DFT results

compound, space group, method, volumetric swelling on hydrogen uptake [%], average binding energy E_b of H inserted into the lattice voids [eV], moles of H atoms taken up per mole of host formula units, energy of the H-filled structure relative to competing phases [meV atom⁻¹], volume increase per H atom [Å3]
U4Co4GaAl, Pmmm, DFT-r2SCAN, 4.0, 0.40, 2, 122, 3.4